{"compound": "alpha-cristobalite SiO2 (101) surface carrying 4.9 × 10¹⁴ single silanols/cm²", "system": "band of the O-H stretch of OH bonded to Si (the lower in wavenumber of 2 such; one mode per cell) at the reacting site after the step Zn-O-H* + HfCl4 → Zn-O-HfCl3* + HCl (earlier: ZnMe2 binds at O-H and loses Me as CH4, then H2O replaces the grafted group's Me with OH, releasing CH4), 1.6 nm² cell", "method": "GGA-PBEsol", "remark": "not checked against measurements; the product may have lower forms", "IIR per cell (E ⊥ surface) [km/mol]": 89}
{"compound": "clean (001) facet of m-HfO2", "system": "etch step ClF3(g) → ClF (near the surface, with no covalent bond to it) + F (on 1 Hf and 1 O) + F (on 2 Hf) (ClF3 breaking its Cl-F bond), 1.06 nm² cell", "method": "rev-vdW-DF2//r2SCAN+rVV10", "remark": "not checked against measurements; the surface is metastable, as it has a lower form", "energy of the lowest-lying product found for the same dissociation relative to the separated reactants (connectivity may differ from that written) [eV]": -2.46}